{"compound": "Sr7Ge2S6", "space_group": "Fmm2, orthorhombic", "method": "r2SCAN", "mean atomic volume [Å^3/atom]": 29.5}